Relaxed structures from a DFT study of the aqueous cleavage of the Si-N bond of Si(NHSiH3)(NH2)2-NHSiH3 (a cluster model of silicon nitride) by HF with HCl; 3 further explicit waters, its parts already together

They can include metastable forms and fragments. Learned potentials proposed many of the starting structures.

The reactants' complex (1 Cl, 1 F, 20 H, 4 N, 3 O and 3 Si atoms, singlet), relaxed in B3LYP-D4 in a continuum of water:
32
pbc="F F F"
N 0.827 1.215 0.527
Si 0.672 -0.589 0.256
N -0.921 -0.882 0.815
N 1.903 -1.361 1.142
Si 1.808 -2.389 2.541
N 0.872 -0.877 -1.403
Si 1.945 -2.001 -2.181
F -1.398 0.605 -2.889
Cl -1.172 1.812 2.923
O -2.543 2.767 0.295
O -0.371 2.808 -1.479
O -2.722 0.349 -0.934
H 0.311 1.511 1.391
H 1.804 1.508 0.64
H -1.246 -1.85 0.815
H -2.121 -0.144 -0.303
H 2.861 -1.133 0.858
H 2.902 -3.388 2.47
H 0.493 -3.07 2.542
H 1.949 -1.637 3.815
H 0.214 -0.398 -2.028
H 1.793 -1.813 -3.643
H 3.355 -1.75 -1.792
H 1.631 -3.412 -1.839
H -1.196 -0.42 1.689
H -1.171 2.954 -0.927
H -2.173 2.535 1.185
H -3.267 3.39 0.459
H 0.429 1.791 -0.258
H -0.653 2.136 -2.13
H -2.795 1.251 -0.525
H -2.021 0.481 -2.028

The products' complex (1 Cl, 1 F, 20 H, 4 N, 3 O and 3 Si atoms, singlet), relaxed in B3LYP-D4 in a continuum of water:
32
pbc="F F F"
N 0.36 -0.376 1.228
Si 0.061 -0.968 -0.579
N -1.484 -1.845 -0.037
N -0.116 0.654 -1.11
Si -0.416 1.203 -2.727
N 2.865 1.233 1.04
Si 3.252 1.784 -0.567
F -0.234 -1.55 -2.162
Cl -2.289 1.055 2.607
O 1.446 -1.873 -0.415
O -3.579 0.1 -0.09
O -2.023 -2.091 2.811
H 1.22 0.217 1.235
H 0.531 -1.149 1.878
H -2.304 -1.215 -0.198
H -2.14 -1.114 2.877
H -0.048 1.4 -0.421
H -1.71 0.718 -3.27
H 0.655 0.813 -3.677
H -0.468 2.687 -2.668
H 3.497 0.531 1.432
H 2.235 2.785 -0.964
H 3.225 0.62 -1.482
H 4.593 2.423 -0.682
H -1.651 -2.695 -0.584
H -3.234 0.506 0.741
H 2.74 1.968 1.74
H -1.29 -2.292 3.413
H -0.411 0.185 1.632
H -1.542 -2.097 0.97
H 1.688 -2.39 -1.198
H -3.431 0.772 -0.774

An intermediate (1 Cl, 1 F, 20 H, 4 N, 3 O and 3 Si atoms, singlet), relaxed in B3LYP-D4 in a continuum of water:
32
pbc="F F F"
N 0.347 -1.362 -1.106
Si -0.609 0.284 -0.58
N -1.484 1.921 0.031
N 0.123 0.073 1.106
Si -0.788 -0.935 2.311
N -2.132 -0.437 -0.899
Si -2.669 -1.917 -1.649
F 2.584 -0.719 0.383
Cl 0.711 2.964 2.203
O 2.928 0.615 -1.849
O 0.307 1.206 -1.577
O 3.465 1.295 1.916
H 1.324 -1.311 -0.757
H 0.404 -1.471 -2.125
H -0.816 2.551 0.508
H -1.867 2.441 -0.766
H 1.107 -0.301 0.975
H 0.029 -0.962 3.539
H -2.086 -0.267 2.518
H -0.938 -2.275 1.711
H -2.933 0.16 -0.693
H -2.191 -2.029 -3.051
H -4.149 -1.9 -1.623
H -2.162 -3.101 -0.911
H -0.023 -2.244 -0.735
H 0.296 1.02 1.535
H 2.958 0.135 -0.979
H 3.44 1.426 -1.712
H 1.251 0.972 -1.787
H -2.261 1.785 0.688
H 3.172 0.539 1.355
H 2.66 1.844 2.02

An intermediate (1 Cl, 1 F, 20 H, 4 N, 3 O and 3 Si atoms, singlet), relaxed in B3LYP-D4 in a continuum of water:
32
pbc="F F F"
N 1 -1.17 -1.62
Si 0.467 0.377 -0.488
N 2.256 0.349 0.31
N -0.052 1.802 0.446
Si -0.528 1.804 2.096
N -1.229 0.315 -1.526
Si -2.32 1.741 -1.329
F 1.103 1.34 -1.746
Cl 3.803 -2.451 -0.463
O -0.161 -0.71 0.683
O -2.758 -1.418 0.963
O 1.343 -2.901 1.408
H 1.89 -1.622 -1.342
H 1.117 -0.899 -2.601
H 2.184 0.378 1.331
H 2.153 -2.861 0.844
H 0.245 2.706 0.084
H -0.672 3.224 2.522
H -1.831 1.134 2.343
H 0.463 1.173 3.016
H -1.747 -0.534 -1.264
H -1.593 2.974 -1.674
H -2.923 1.739 0.012
H -3.397 1.531 -2.332
H 2.862 -0.461 0.088
H -3.198 -0.642 1.341
H 0.369 -1.504 0.926
H -1.023 0.197 -2.525
H 0.296 -1.914 -1.599
H 2.775 1.187 0.034
H -1.806 -1.148 0.899
H 0.913 -3.735 1.164

An intermediate (1 Cl, 1 F, 20 H, 4 N, 3 O and 3 Si atoms, singlet), relaxed in B3LYP-D4 in a continuum of water:
32
pbc="F F F"
N 0.23 -0.987 -1.262
Si -0.819 -0.467 0.329
N -1.772 0.036 1.963
N -2.213 -0.146 -0.623
Si -2.59 -0.207 -2.323
N 0.303 0.979 0.575
Si -0.284 2.607 0.021
F 1.724 -2.842 0.138
Cl 0.725 1.173 3.663
O 3.807 -1.441 0.611
O -0.362 -1.835 1.101
O 2.862 0.835 -0.51
H 0.521 -0.236 -1.898
H -0.255 -1.688 -1.833
H -2.37 0.867 1.901
H -2.377 -0.734 2.267
H -3.037 0.127 -0.088
H -2.444 -1.583 -2.867
H -3.992 0.242 -2.473
H -1.689 0.674 -3.107
H 0.532 1.059 1.605
H 0.742 3.579 0.441
H -1.579 2.851 0.683
H -0.41 2.536 -1.447
H 1.083 -1.484 -0.944
H 3.003 -2.029 0.477
H 1.251 0.839 0.128
H 3.893 -1.336 1.57
H 0.454 -2.327 0.755
H -1.104 0.218 2.737
H 2.899 0.705 -1.469
H 3.264 0.014 -0.118

An intermediate (1 Cl, 1 F, 20 H, 4 N, 3 O and 3 Si atoms, singlet), relaxed in B3LYP-D4 in a continuum of water:
32
pbc="F F F"
N -1.754 0.1 0.44
Si 0.059 0.343 -0.339
N 1.942 0.545 -0.978
N -0.336 1.95 -0.838
Si 0.533 3.248 -1.588
N -0.183 -1.008 -1.4
Si -0.184 -1.068 -3.121
F 0.089 -2.178 4.221
Cl -1.918 -3.215 0.491
O -0.703 0.343 3.406
O 0.746 0.015 1.147
O 0.722 -2.627 1.949
H -1.907 -0.894 0.687
H -2.496 0.339 -0.224
H 2.473 1.261 -0.472
H 2.42 -0.341 -0.784
H 0.37 -2.402 3.246
H 1.687 3.698 -0.764
H -0.412 4.375 -1.765
H 1.084 2.855 -2.912
H -0.724 -1.773 -0.973
H -1.479 -0.664 -3.738
H 0.11 -2.449 -3.582
H 0.856 -0.143 -3.639
H -1.922 0.647 1.291
H -1.304 2.218 -0.659
H -0.374 1.044 3.99
H -0.475 -0.497 3.859
H 0.213 0.195 1.964
H 2.077 0.717 -1.98
H -0.109 -2.911 1.48
H 0.898 -1.724 1.587

An intermediate (1 Cl, 1 F, 20 H, 4 N, 3 O and 3 Si atoms, singlet), relaxed in B3LYP-D4 in a continuum of water:
32
pbc="F F F"
N 0.939 -0.019 -1.507
Si -0.343 -0.469 -0.238
N 0.27 -2.307 -0.396
N -1.9 -0.795 -0.865
Si -3.402 0.081 -0.774
N 0.075 -0.437 1.428
Si -0.659 0.395 2.766
F 3.023 0.763 -0.068
Cl -0.652 2.456 -2.894
O -0.718 1.38 -0.136
O 1.389 2.594 0.676
O 2.992 -1.797 0.527
H 1.823 0.322 -1.024
H 1.22 -0.784 -2.13
H 1.273 -2.361 -0.122
H 3.738 -2.226 0.083
H -2.036 -1.744 -1.212
H -3.768 0.424 0.622
H -3.374 1.339 -1.555
H -4.439 -0.817 -1.336
H 0.679 -1.195 1.745
H -0.303 -0.368 3.987
H -0.184 1.791 2.929
H -2.135 0.439 2.627
H 0.192 -2.706 -1.338
H 2.109 1.938 0.423
H 0.08 1.917 0.248
H 3.096 -0.826 0.336
H 0.606 0.753 -2.119
H -0.248 -2.934 0.229
H -0.884 1.819 -1.034
H 1.542 3.375 0.122

An intermediate (1 Cl, 1 F, 20 H, 4 N, 3 O and 3 Si atoms, singlet), relaxed in B3LYP-D4 in a continuum of water:
32
pbc="F F F"
N 0.914 -1.313 0.159
Si 0.129 0.194 -0.799
N -1.01 0.479 0.654
N -0.483 -0.85 -2.021
Si -1.45 -0.393 -3.385
N 1.623 1.047 -0.737
Si 1.919 2.658 -1.302
F -0.631 1.553 -1.539
Cl 1.791 -0.57 3.273
O -1.171 -1.493 2.877
O -1.199 -3.296 0.801
O 0.358 2.128 2.557
H 1.694 -1.714 -0.372
H 1.293 -1.065 1.092
H -0.598 1.207 1.281
H -1.915 0.842 0.337
H -0.259 -1.842 -1.973
H -2.757 0.196 -2.997
H -1.715 -1.638 -4.152
H -0.769 0.568 -4.289
H 2.429 0.59 -0.316
H 1.113 3.681 -0.587
H 1.676 2.822 -2.757
H 3.355 2.941 -1.04
H 0.237 -2.081 0.312
H -1.732 -1.363 3.657
H -0.256 -1.244 3.154
H -1.205 -0.324 1.276
H -1.317 -2.737 1.603
H -1.959 -3.086 0.238
H 0.988 2.746 2.155
H 0.906 1.357 2.84

An intermediate (1 Cl, 1 F, 20 H, 4 N, 3 O and 3 Si atoms, singlet), relaxed in B3LYP-D4 in a continuum of water:
32
pbc="F F F"
N 0.849 -1.108 -1.624
Si 0.391 0.486 -0.554
N 2.188 0.309 0.289
N 0.012 1.85 0.533
Si -0.533 1.834 2.158
N -1.244 0.471 -1.34
Si -2.226 1.9 -1.312
F 1.175 1.427 -1.732
Cl 3.59 -2.582 -0.55
O -0.139 -0.734 0.801
O -2.607 -1.413 0.176
O 1.424 -2.62 1.661
H 1.723 -1.603 -1.371
H 0.946 -0.847 -2.611
H 2.126 0.267 1.311
H 2.147 -2.722 0.99
H 0.358 2.753 0.211
H -0.71 3.245 2.598
H -1.834 1.137 2.331
H 0.417 1.194 3.116
H -2.311 -0.751 -0.512
H -1.532 3.172 -1.65
H -2.934 2.088 -0.022
H -3.275 1.703 -2.354
H 2.785 -0.485 0.004
H -2.685 -2.256 -0.297
H 0.468 -1.475 1.141
H -1.294 0.005 -2.248
H 0.107 -1.812 -1.581
H 2.711 1.162 0.074
H -1.056 -1.121 0.692
H 0.965 -3.474 1.672
